First-principles data

rhombohedral indium gallium zinc oxide (space group R3m), antimony on the gallium site, ordered cell, defect charge +2; HSE06 hybrid DFT (remark: its small supercell probably lowers the symmetry); on-site force constant of Sb along the softest direction: 42.9 eV/Å²; middle eigenvalue of the on-site force-constant matrix of Sb: 43.2 eV/Å²; on-site force constant of Sb along the stiffest direction: 43.3 eV/Å²
SiH2Cl2 on the Co/Si-terminated (100) surface of CoSi; r2SCAN+rVV10//rev-vdW-DF2 (remark: the same calculation in rev-vdW-DF2 missed its lab check; some starts fell apart, so it may be short-lived; the slab's lower magnetic state isn't used); adsorption energy E_ads (negative = bound): -1.88 eV; formation energy relative to HCl(g), SiH4(g) and H2(g): -3.54 eV
gaseous GaMe2(nBu), name: butyldimethylgallium; ωB97M-V without VV10//ωB97X-D3(BJ); molecular dipole moment: 0.63 D
gas-phase dissociation Ga(acac)2⁻ (rearranged) → Ga(acac)⁻ + acac, acac: acetylacetonato; ωB97M-V//ωB97X-D3(BJ) (remark: not checked against measurements); dissociation energy (T = 0 K): 3.58 eV